DFT results

According to OFR2, strontium substituting for barium (Sr_Ba) (next to 2 Ag and 10 Ga) in Ga3AgBa2 (Fmmm) (1 in 8) has a density of states N(E) averaged over approximately EF ± 0.4 eV of 0.673 states/eV per atom.